1. (110) Cu1 Ni1 Ti1 surface (I4mm), 6.6 Å thick: DFT (PBE) surface energy 1.73 J/m2
2. (001) orthorhombic dicalcium stannide surface, 9.6 Å thick: PBE+D3(BJ) (remark: doubtful: it includes the strain energy of another functional's geometry) surface energy 1.13 J/m2
3. (0001) α-rhodium sesquioxide surface, 9.2 Å thick: optB88-vdW surface energy 1.62 J/m2
4. (110) As1 S2 Sb2 surface (C2/m), 3.7 Å thick: DFT (r2SCAN) (remark: doubtful: it includes the strain energy of another functional's geometry) surface energy 0.36 J/m2
5. (10-10) Co1 Rh1 surface (P6_3/mmc), 6.8 Å thick: PET-OMat-S (machine-learned potential) surface energy 2.00 J/m2
6. (11-20) Hf1 N2 W1 surface (P-6m2), 4.4 Å thick: MACE-MPA-0 (machine-learned potential) surface energy 1.44 J/m2
7. CaSb2 (Cmcm), (100) surface, 4.6 Å film: DFT (PBEsol) surface energy 0.66 J/m2
8. TaNbGa6 (C2/m), (010) surface, 3.8 Å film: DFT (PBE) surface energy 1.46 J/m2